Computed values

bare Ru(0001) versus amorphous HfO2 with 6.7 OH per nm², initial uptake of bis(ethylcyclopentadienyl)ruthenium after the inhibitor 3-hexyne (100 Pa; a full layer wherever it stays), precursor at 10 Pa by transition-state theory on rev-vdW-DF2//r²SCAN+rVV10 (no better than guessing on published processes) (remark: this method missed its lab check on sticking probabilities; first steps on ideal surfaces, not a film's selectivity; one patch of a glass that a learned potential made; this approach missed its lab check on selectivity; uptake on Ru(0001) is rough) -> orders of magnitude by which uptake on Ru(0001) is faster than on HfO2 at 150 °C -3.0, orders of magnitude by which uptake on Ru(0001) is faster than on HfO2 at 250 °C -2.8, orders of magnitude by which uptake on Ru(0001) is faster than on HfO2 at 350 °C -2.3